First-principles data

amorphous HfO2 slab terminated by 6.7 F per nm², reaction F* + MoOCl4 → Cl* + MoOFCl3, 1.19 nm² cell
functional: r²SCAN+rVV10
remark: not checked against measurements; one patch of a glass that a learned potential made; the slab has a lower form
energy of the adsorbed products relative to the separated reactants: -1.46 eV
ΔE_rxn (separated reactants → separated products): 0.13 eV
product desorption energy: 1.59 eV